Simulation summary

With PW91, we obtain for L10 CuPd an isotropically averaged Drude plasma energy of 5.725 eV, a free-carrier plasma energy in the ab plane of 5.725 eV, a free-carrier plasma energy in the c direction of 5.725 eV, an orientation-averaged ρλ product of 10.17 10⁻¹⁶ Ω m², a basal-plane ρλ of 10.20 10⁻¹⁶ Ω m² and a ρλ along the c-axis of 10.11 10⁻¹⁶ Ω m².
Calculations on Li2MnO2 (space group P-3m1) with PBE+U yield a largest local magnetic moment (spin contribution) of 4.493 μ_B.
Calculations on MnFe2Co3P3 (space group Amm2) with PET-OMat-S (machine-learned potential) yield a bulk modulus of 199 GPa.
With SCAN, we obtain for the CuAsN2 (110) surface (space group I-42d) (film 6.4 angstroms in thickness) (remark: doubtful: it includes the strain energy of another functional's geometry) a specific surface energy of 0.89 J m-2.